{"compound": "tetragonal thallium gallium telluride (TlGaTe2)", "space_group": "I-42d", "method": "r2SCAN+rVV10", "magnetic moment per atom [Bohr magnetons per atom]": 0.00}
{"compound": "orthorhombic iridium germanide (Ir3Ge2)", "space_group": "Cmcm", "method": "r2SCAN meta-GGA", "magnetic moment per atom [Bohr magnetons per atom]": 0.00}